Computed values

a-InGaZnO₄ (cooling rate 270 K/ps), O atom (bonded to 1 In, 1 Ga and 2 Zn; 3.86 Å from the defect) at interstitial H (charge -1; as H on metal; nearest metals Ga at 1.6 Å, Ga at 2.0 Å, In at 2.6 Å, Zn at 3.5 Å and Zn at 3.5 Å) by HSE06 on r²SCAN geometries (remark: such values missed their lab check; a learned potential made the glass; usually not the lowest form at this charge) -> ¹⁷O C_Q 2.52 MHz